Calculated properties

* the reaction Al(N(CH3)2)2I* → Al(N(CH3)2)I* + N(CH3)2* on Al/Cu-terminated η2-CuAl(001) (axes b < c < a): RPBE//rev-vdW-DF2 (remark: the barrier may be too low, as DFT didn't follow the whole path) activation barrier from the adsorbed reactant 0.96 eV, energy of the transition state relative to the gas-phase reactant -0.65 eV
* CH2CO* → CH2* + CO* reaction on Si-precovered (15.2 Si/nm²), Si-terminated RhSi(011) of MnP type with axes b < a < c, lateral cell area: 1.58 nm²: rev-vdW-DF2 (remark: this method missed its lab check on clean surfaces' barriers) activation barrier from the adsorbed reactant 1.85 eV, energy of the transition state relative to the gas-phase reactant -0.07 eV
* SiH2I2(ads) → SiH2I(ads) + I(ads) on TiSi2(111) (C54 phase, Si termination, Si precoverage 8.8 nm⁻²), lateral cell area: 1.36 nm²: r2SCAN+rVV10//rev-vdW-DF2 (remark: the same calculation in rev-vdW-DF2 missed its lab check on clean surfaces' barriers) activation barrier from the adsorbed reactant 0.46 eV, reverse activation barrier from the separately adsorbed products 1.23 eV, energy of the transition state relative to the gas-phase reactant -0.08 eV
* the reaction Mo(CH2CHCH2)Cp(CO)2* → Mo(CH2CHCH)Cp(CO)2* + H* on Mo(110) precovered with 4.6 O per nm², 1.75 nm² cell: rev-vdW-DF2 (remark: this method missed its lab check on clean surfaces' barriers) activation barrier from the adsorbed reactant 0.47 eV, energy of the transition state less that on the clean surface, both relative to the gas 0.08 eV
* surface decomposition of Ir(CH2CHCHCH)* to Ir* + CH2CHCHCH* over Ir(100): rev-vdW-DF2 (remark: this method missed its lab check) activation barrier from the adsorbed reactant 0.71 eV
* reaction Al(MeCp)Cl2* → Al(MeCp)Cl* + Cl* on Al-terminated D023-ZrAl3(110): optB88-vdW//rev-vdW-DF2 (remark: the same calculation in rev-vdW-DF2 missed its lab check) activation barrier from the adsorbed reactant 0.07 eV, energy of the transition state relative to the gas-phase reactant -2.33 eV
* CH2N* → HCN* + H* on Si/Ti-terminated Ti5Si3(0001): r2SCAN+rVV10//rev-vdW-DF2 (remark: the same calculation in rev-vdW-DF2 missed its lab check; run without spin, with rev-vdW-DF2's change with spin added; the program warned about an electronic state) activation barrier from the adsorbed reactant 0.48 eV
* cyclo[CH2CHCHCHCHCH] ligand loss from Ru(cyclo[CH2CHCHCHCHCH])(CO)3* to give Ru(CO)3* and cyclo[CH2CHCHCHCHCH]* on Al/Ru-terminated RuAl(110): optB88-vdW//rev-vdW-DF2 (remark: the same calculation in rev-vdW-DF2 missed its lab check; a ligand is bound by another atom than usual; an earlier saddle may be higher) activation barrier from the adsorbed reactant 0.13 eV
* the reaction AlI* → Al* + I* on Al/Co-terminated CoAl(110) precovered with 5.5 P per nm², 0.91 nm² cell: rev-vdW-DF2 (remark: this method missed its lab check on clean surfaces' barriers; the program warned about an electronic state) activation barrier from the adsorbed reactant 1.15 eV
* reaction Ru(cymene)(tmm)* → Ru(tmm)* + cymene* on Ru(0001) precovered with 5.0 H per nm², 1.59 nm² cell, cymene: p-cymene, tmm: trimethylenemethane: r2SCAN+rVV10//rev-vdW-DF2 (remark: the same calculation in rev-vdW-DF2 missed its lab check on clean surfaces' barriers; the search may have missed a lower arrangement of the layer; the saddle is mainly another motion than the bond's breaking) activation barrier from the adsorbed reactant 0.89 eV
* the reaction Cu(hfac)* → Cu* + hfac* on Al/Cu-terminated θ-CuAl2(101), hfac: hexafluoroacetylacetonate: r2SCAN+rVV10//rev-vdW-DF2 (remark: the same calculation in rev-vdW-DF2 missed its lab check; the saddle has no imaginary mode on a rigid slab; the surface itself rearranges; the barrier may be far too high, as the path may not begin at the reactant's lowest pose) activation barrier from the adsorbed reactant 0.84 eV
* reaction AlH3(N(CH3)3)* → AlH2(N(CH3)3)* + H* on Al-terminated Al3Ti(110) precovered with 15.0 F per nm², lateral cell area: 1.4 nm²: rev-vdW-DF2 (remark: this method missed its lab check on clean surfaces' barriers; the surface itself rearranges; the layer rearranges into a lower form than its reference; an adsorbed state may be short-lived; it may split as it lands; the layer has a lower arrangement that the search missed; the barrier may be far too high, as the path may not begin at the reactant's lowest pose; counts from the reactant's rearranged layer; the top may be too high, as its layer is in a higher form than the reactant's; may include a further rebuilding of the surface) activation barrier from the adsorbed reactant 0.97 eV
* dissociation of adsorbed NH into adsorbed H and N on Al-terminated Ni2Al3(10-11): optB88-vdW//rev-vdW-DF2 (remark: the same calculation in rev-vdW-DF2 missed its lab check) activation barrier from the adsorbed reactant 1.39 eV
* MoF6(ads) → MoF5(ads) + F(ads) on Si-terminated Mo3Si(110) at an F precoverage of 14.8 nm⁻², lateral cell area: 1.35 nm²: optB88-vdW//rev-vdW-DF2 (remark: the same calculation in rev-vdW-DF2 missed its lab check on clean surfaces' barriers; the surface itself rearranges; the layer has a lower arrangement that the search missed; the saddle has no imaginary mode on a rigid slab; the layer rearranges into a higher form than its reference, and a lower one may exist; may include a further rebuilding of the surface) activation barrier from the adsorbed reactant 0.51 eV
* the reaction SiCl3F* → SiCl2F* + Cl* on Si-terminated HfSi(210) (axes b < c < a): rev-vdW-DF2 (remark: this method missed its lab check; the saddle is mainly another motion than the bond's breaking) activation barrier from the adsorbed reactant 0.18 eV, energy of the transition state relative to the gas-phase reactant -0.43 eV
* reaction SiH3CH3* → CH3* + SiH3* on Si-terminated PtSi(011) (axes b < a < c) precovered with 5.1 F per nm², lateral cell area: 1.58 nm²: r2SCAN+rVV10//rev-vdW-DF2 (remark: the same calculation in rev-vdW-DF2 missed its lab check on clean surfaces' barriers; it may split as it lands) activation barrier from the adsorbed reactant 2.27 eV
* Ta(HCl)NCl3* → TaNCl3* + HCl* on TaN(10-11) (ε phase, N-term.): rev-vdW-DF2 (remark: this method missed its lab check; a reactant or product has no intact minimum) activation barrier from the adsorbed reactant 0.14 eV
* RhCl(CO)* dissociation into RhCl* and CO* on Rh(100): rev-vdW-DF2 (remark: this method missed its lab check) activation barrier from the adsorbed reactant 0.39 eV
* formation of Mo(PF3)5* and NH2* from Mo(NH2)(PF3)5* on the Mo/N-terminated (001) facet of β-phase Mo2N: optB88-vdW//rev-vdW-DF2 (remark: the same calculation in rev-vdW-DF2 missed its lab check; further bonds break past the saddle) activation barrier from the adsorbed reactant 0.55 eV
* the reaction Co(EtCp)2* → Co(cyclo[C(CHCH3)CHCHCHCH])(EtCp)* + H* on Si-terminated CoSi2(111) precovered with 6.1 Co per nm², 1.49 nm² cell: optB88-vdW//rev-vdW-DF2 (remark: the same calculation in rev-vdW-DF2 missed its lab check on clean surfaces' barriers) activation barrier from the adsorbed reactant 0.49 eV, energy of the transition state relative to the gas-phase reactant -1.60 eV
* reaction Ni(CH2CHCH2)2* → Ni(CH2CHCH2)(CH2CHCH)* + H* on Ni-terminated δ-Ni2Si(100) (axes b < a < c) precovered with 2.9 CH2CHCH2 per nm², lateral cell area: 1.05 nm²: optB88-vdW//rev-vdW-DF2 (remark: the same calculation in rev-vdW-DF2 missed its lab check on clean surfaces' barriers; the layer rearranges into a higher form than its reference, and a lower one may exist) activation barrier from the adsorbed reactant 0.99 eV, energy of the transition state relative to the gas-phase reactant 0.07 eV
* splitting of Zr(CH3O)(CH3)* into Zr(CH3)* and CH3O* on the silicon-terminated (021) face of ZrSi2 (c the shortest axis, b the longest): r2SCAN+rVV10//rev-vdW-DF2 (remark: the same calculation in rev-vdW-DF2 missed its lab check; the barrier may be too low, as DFT didn't follow the whole path) activation barrier from the adsorbed reactant 0.97 eV
* surface step SiH3CH3(ads) → CH3(ads) + SiH3(ads) on Co/Si-terminated CoSi(100) with a preadsorbed iPr-amd coverage of 1.3 nm⁻², 1.56 nm² cell, iPr-amd: N,N'-diisopropylacetamidinate: RPBE//rev-vdW-DF2 (remark: it may split as it lands; the barrier may be too high, as the path starts above the reactants' lowest state) activation barrier from the adsorbed reactant 1.21 eV
* reaction Al(CH3)2Cl* → Al(CH3)2* + Cl* on Al-terminated γ-TiAl(110) precovered with 6.6 I per nm², lateral cell area: 1.37 nm²: optB88-vdW//rev-vdW-DF2 (remark: the same calculation in rev-vdW-DF2 missed its lab check on clean surfaces' barriers; the surface itself rearranges; the layer rearranges into a higher form than its reference, and a lower one may exist; an adsorbed state may be short-lived; may include a further rebuilding of the surface) activation barrier from the adsorbed reactant 0.70 eV
* the reaction Ni(iPr-amd)2* → Ni(iPr-amd)* + iPr-amd* on Al/Ni-terminated NiAl(110) precovered with 1.8 CH3CH(CH2)CH3 per nm², 1.64 nm² cell, iPr-amd: N,N'-diisopropylacetamidinate: optB88-vdW//rev-vdW-DF2 (remark: the same calculation in rev-vdW-DF2 missed its lab check on clean surfaces' barriers; the barrier may be far too high, as the path may not begin at the reactant's lowest pose; the surface itself rearranges; the layer rearranges into a higher form than its reference, and a lower one may exist) activation barrier from the adsorbed reactant 1.46 eV
* the reaction HfNI2* → HfNI* + I* on Hf/N-terminated HfN(100): optB88-vdW//rev-vdW-DF2 (remark: the same calculation in rev-vdW-DF2 missed its lab check) activation barrier from the adsorbed reactant 0.66 eV
* loss of one Br atom from adsorbed CH3Br to the surface, forming CH3* and Br*, on Si-terminated Mo5Si3(110): RPBE//rev-vdW-DF2 (remark: the reactant is unbound in this method, so this means little) activation barrier from the adsorbed reactant 0.30 eV
* dissociation of AlH2(hfac)* into AlH2* and hfac* on Cu(111), hfac: hexafluoroacetylacetonate: optB88-vdW//rev-vdW-DF2 (remark: the same calculation in rev-vdW-DF2 missed its lab check; a bond is so stretched that an adsorbate may be little more than its pieces; DFT didn't follow the whole path; the top lies below the separated reactants or products) activation barrier from the adsorbed reactant 1.66 eV
* the reaction WOF4* → WOF3* + F* on Si-terminated tetragonal WSi2(112) precovered with 12.1 O per nm², 1.24 nm² cell: optB88-vdW//rev-vdW-DF2 (remark: the same calculation in rev-vdW-DF2 missed its lab check on clean surfaces' barriers; the surface itself rearranges; an adsorbed state may be short-lived; it may split as it lands; the barrier may be too high, as the path starts above the reactants' lowest state; the layer rearranges into a higher form than its reference, and a lower one may exist; may include a further rebuilding of the surface; DFT didn't follow the whole path; an earlier saddle may be higher) activation barrier from the adsorbed reactant 1.12 eV
* decomposition of IrCl(CO)3* to IrCl(CO)2* + CO* on Cl-covered Al/Ir-terminated IrAl(110) at 5.9 Cl/nm², lateral cell area: 1.02 nm²: r2SCAN+rVV10//rev-vdW-DF2 (remark: the same calculation in rev-vdW-DF2 missed its lab check on clean surfaces' barriers; the layer rearranges into a higher form than its reference, and a lower one may exist; an adsorbed state may be short-lived; the surface itself rearranges; further bonds break past the saddle) activation barrier from the adsorbed reactant 0.44 eV
* the reaction CH2CCH2* → CH2CCH* + H* on Pt(111): RPBE//rev-vdW-DF2 activation barrier from the adsorbed reactant 0.85 eV, energy of the transition state relative to the gas-phase reactant -0.44 eV
* CHCHCHC(ads) → CCHCHC(ads) + H(ads) on tetragonal MoSi2(110) (Mo/Si termination): rev-vdW-DF2 (remark: this method missed its lab check) activation barrier from the adsorbed reactant 0.77 eV